First-principles data

1. (001) GaNiYb surface [Pnma], 7.3-Å-thick slab: HSEsol (remark: doubtful) mean density of states in a window of roughly ±0.2 eV centred on E_F 0.485 states/eV per atom
2. AgPd4Sr [F-43m], Ca-for-Sr substitution (Ca_Sr), 1 out of 4: SevenNet-l3i5 (machine-learned potential) substitution energy -0.15 eV
3. (010) AlInSe2 surface [P-1], 10.1-Å-thick slab: DFT (r2SCAN) surface energy σ 0.14 J m⁻²
4. SnPtLu [P31m], neutral Pt on the Sn site (Pt_Sn), 27-atom supercell, referenced to the pure elements: r2SCAN+D3(BJ)-ATM+SOC (remark: doubtful: it includes the strain energy of another functional's geometry) E_form 0.40 eV
5. AlPt3Y2Ge4 [P-4m2], Si-for-Ge substitution (Si_Ge) (site 3 of 3), 1 out of 16: r2SCAN+SOC mean density of states in a window of roughly ±0.4 eV centred on E_F 0.253 states/eV per atom
6. In2ZnS4, Pb-for-In substitution (Pb_In) (4-fold site) in a sheet, 1 out of 8: DFT (r2SCAN) lattice parameter a 3.859 angstrom, vertical distance between the top and bottom atoms 9.742 angstrom, mean dopant–neighbour distance over the 4 closest atoms 2.741 angstrom, areal strain based on area per atom -0.706 %
7. (101) Al4InCo5 surface [P4/mmm], 8.4-Å-thick slab: DFT-PBEsol mean density of states in a window of roughly ±0.2 eV centred on E_F 0.730 states/eV per atom, spin polarisation near the Fermi level -28.22 %, largest atomic spin magnetic moment 1.447 μB
8. (110) Ga4Rh5Fe surface [P4/mmm], 8.4-Å-thick slab: r2SCAN+rVV10 surface energy σ 1.86 J m⁻²